Benchmark for SmCo4B (P6/mmm)

Lattice constant a: calculated: PBE 5.065 Å | lab: 5.078 Å (CeCo4B type, 298 K); 5.077 Å (CeCo4B type, 298 K); 5.084 Å (CeCo4B type, 298 K); 5.09 Å
Lattice constant c: calculated: PBE 6.82 Å | lab: 6.888 Å (CeCo4B type, 298 K); 6.89 Å; 6.871 Å (CeCo4B type, 298 K)